First-principles data

Task: estimate the DFT-r2SCAN result for the Ni-Ir-Pd compound NiIr<sub>2</sub>Pd [R-3m, No. 166].
Answer: Re ε<sub>r</sub> at 633 nm wavelength -24 and dielectric loss factor ε″ at 633 nm wavelength 23

Task: estimate the DFT-r2SCAN result for the cobalt tin germanide CoSnGe [F-43m, No. 216].
Answer: Re ε<sub>r</sub> at 633 nm wavelength 10 and dielectric loss factor ε″ at 633 nm wavelength 22

Q: What does DFT-r2SCAN give for the yttrium gold tin silicide Y<sub>3</sub>Au<sub>4</sub>Sn<sub>2</sub>Si<sub>2</sub> [Immm, No. 71]?
A: The Re ε<sub>r</sub> at 633 nm wavelength is 3.1 and the dielectric loss factor ε″ at 633 nm wavelength is 24.

Task: estimate the DFT-r2SCAN result for the Ag-In-Bi compound Ag<sub>2</sub>In<sub>2</sub>Bi [P4/mbm, No. 127].
Answer: Re ε<sub>r</sub> at 633 nm wavelength -29 and dielectric loss factor ε″ at 633 nm wavelength 26

Task: estimate the DFT-r2SCAN result for the Y-Pd-Zn compound YPd<sub>9</sub>Zn<sub>2</sub> [P4/mmm, No. 123].
Answer: Re ε<sub>r</sub> at 633 nm wavelength 0.95 and dielectric loss factor ε″ at 633 nm wavelength 19

Task: estimate the DFT-r2SCAN result for the Ni-Ta-Ga compound Ni<sub>2</sub>TaGa [P6<sub>3</sub>/mmc, No. 194].
Answer: Re ε<sub>r</sub> at 633 nm wavelength 21 and dielectric loss factor ε″ at 633 nm wavelength 15

Task: estimate the DFT-r2SCAN result for the Sr-Ir-Pd-Ga compound SrIr<sub>2</sub>PdGa<sub>4</sub> [R-3m, No. 166].
Answer: Re ε<sub>r</sub> at 633 nm wavelength -8.2 and dielectric loss factor ε″ at 633 nm wavelength 17

Task: estimate the DFT-r2SCAN result for DyGa3 [Pm-3m].
Answer: Re ε<sub>r</sub> at 633 nm wavelength -12 and dielectric loss factor ε″ at 633 nm wavelength 35

Task: estimate the DFT-r2SCAN result for the zirconium nickel nitride Zr<sub>4</sub>NiN<sub>2</sub> [Cmcm, No. 63].
Answer: Re ε<sub>r</sub> at 633 nm wavelength 2.4 and dielectric loss factor ε″ at 633 nm wavelength 16

Task: estimate the DFT-r2SCAN result for Y<sub>4</sub>SiAs<sub>2</sub>Se [I-4m2, No. 119].
Answer: Re ε<sub>r</sub> at 633 nm wavelength 7.1 and dielectric loss factor ε″ at 633 nm wavelength 9.3

Task: estimate the DFT-r2SCAN result for Ag2AlSn [P4/mmm].
Answer: Re ε<sub>r</sub> at 633 nm wavelength -25 and dielectric loss factor ε″ at 633 nm wavelength 26

Q: What does DFT-r2SCAN give for the Ni-Ir compound NiIr [C2/m, No. 12]?
A: The Re ε<sub>r</sub> at 633 nm wavelength is -27 and the dielectric loss factor ε″ at 633 nm wavelength is 35.